DFT results

Formula; Symmetry; System; Functional; Remark; Result; experimental value
Ag6SiSb; No. 25; -; GGA-PBE; -; theoretical electronic band gap 0.00 eV; -
PtAu; P4/mmm; -; GGA-PBE; -; volume 16.8 A^3/atom; -
ordered TiSe1.5Te0.5; No. 156; selenium-site arsenic (site 3 of 3), 1/12 substitution; DFT-LDA; -; substitutional energy 1.46 eV; -
Sn7Ge3Si2; No. 156; -; GFN1-xTB (tight binding); -; "C44 18.65 GPa; VRH Poisson's ratio 0.330; estimated Vickers hardness (empirical correlation) 3.320 GPa"; -
TiNbO4; No. 119; (1 0 0) surface plane, 5.9 Å thick; DFT-LDA; -; net magnetization 0.05 μB/atom; -
fcc Ru; -; (0 0 1) surface plane, 15.2 Å thick; GGA-PBE; -; E_vac − EF 4.85 eV; Ru (P63/mmc): work function = 5.52 eV ((001) face, macroscopic work function)
ordered W0.5Mo0.5S0.5Te1.5; No. 156; neutral tellurium vacancy (site 1 of 3), 24-atom supercell, referenced to the pure elements; GGA-PBE; doubtful: it includes the strain energy of another functional's geometry; E_f 1.93 eV; -
ordered In0.4Al0.6As; No. 44; (1 0 0) surface plane, 6.2 Å thick; PBE0@PBE; -; theoretical minimum direct band gap 1.768 eV; -
PbBr2; No. 62; atomically thin sheet, 2L; rev-vdW-DF2; -; conduction-band effective mass 0.32 m_0; -
wurtzite ZnSe; No. 186; (11-20) surface plane, 6.0 Å thick; GGA-PBEsol; -; IP 5.92 eV; ZnSe (F-43m): ionisation energy = 6.7 eV (sum of band gap and electron affinity)
HfSnO4; No. 14; (0 1 0) surface plane, 9.6 Å thick; GGA-PBE; -; electron affinity 5.19 eV; -
VCoSi; No. 216; (1 1 0) surface plane, 7.6 Å thick; r²SCAN; -; E_vac − EF 4.44 eV; -